First-principles data

Task: estimate the ωB97X-D3(BJ) result for the product adduct in the gas-phase ligand-exchange reaction of GaF$_{3}$ with AlI$_{3}$ to give GaF$_{2}$I and AlFI$_{2}$ (singlet state).
Answer: Al-F distance (bond that the reaction forms) 1.65 Å and Al-F Mayer bond order (bond that the reaction forms) 1.15

Task: estimate the PBEsol (partly with r2SCAN force constants) + T-matrix and Boltzmann transport result for the $\mathrm{As_{i}}$ defect in alpha-aluminum(III) oxide (space group R$\bar{3}$c, no. 167) (charge state +3, free-carrier scattering neglected, defect concentration 1 × 10²⁰ cm⁻³, T = 300 K, RTA) (remark: the same calculation in r2SCAN missed its lab check on dopants that give free carriers; the defect's scattering is probably a little low).
Answer: phonon frequency (below which 50% of the heat is carried) 3.5 THz and phonon mean free path (below which 50% of the heat is carried) 67 nm

Q: What does r2SCAN+rVV10 on rescaled rev-vdW-DF2 geometries give for one fluorine atom incorporated on the cobalt sublattice of CoSi at 0.1 Å below the Co/Si-terminated (100) face (F moves off-site on relaxation) (remark: the same calculation in rev-vdW-DF2 missed its lab check on pure metals; the slab may have a lower magnetic state; the clean slab may be magnetic; metastable, as the impurity lies lower away from the site)?
A: The substitution energy (F taken from gaseous HF minus ½ H2, Co returned to ferromagnetic solid Co) is -0.27 eV.

Task: estimate the r2SCAN+rVV10 on rev-vdW-DF2 geometries result for an ordered monolayer of the phosphonic acid C11H23O3P (R-PO(OH)2 → RPO3H* + ½ H2, R = undec-10-enyl) on bare Mo(110) surface (4.77 × 10¹⁴ molecules/cm², 1 per cell) (remark: not checked against measurements).
Answer: reaction energy per molecule (from the uncoated surface and the gas, negative if favourable) -3.96 eV and work function of the uncoated surface 4.76 eV

Q: What does scalar-relativistic CCSD(T) give for a pair of neutral Mg and Cr atoms in vacuum (lowest-energy electronic solution found, head-on encounter, energy as E$_{CM}$) (remark: not checked against measurements)?
A: The distance of closest approach (at 1 eV) is 2.101 Å, the distance of closest approach (at 3 eV) is 1.840 Å, the distance of closest approach (at 10 eV) is 1.484 Å, the distance of closest approach (at 30 eV) is 1.182 Å, the distance of closest approach (at 100 eV) is 0.897 Å and the distance of closest approach (at 300 eV) is 0.634 Å.

Q: What does PBE0-D3(BJ)//ωB97X-D3(BJ) give for the gas-phase electron-impact dissociative ionization CoH(CO)$_{3}$ + e⁻ → H⁺ + Co(CO)$_{3}$ + 2e⁻ (remark: not checked against measurements; the double hybrid and the other functionals disagree)?
A: The thermochemical threshold energy at 0 K is 15.79 eV.

Task: estimate the r²SCAN result for B at the Σ5 symmetric tilt grain boundary on the (310) plane with [001] tilt axis in fcc Cu (solute concentration at the boundary of 1 atom/0.81 nm²) (remark: this method missed its lab check).
Answer: segregation energy from an interstitial site in bulk Cu (negative if bound) (most stable site) -1.65 eV

Q: What does rev-vdW-DF2 give for *CHCNH$_{2}$ → *CCNH$_{2}$ + *H over Co(0001)?
A: The C-H distance in the transition state (breaking bond) is 1.69 Å, the magnitude of the transition state's imaginary frequency (rigid slab) is 808 cm-1, the net Bader charge on the adsorbate in the transition state is -0.64 e and the zero-point correction to the forward barrier is -0.14 eV.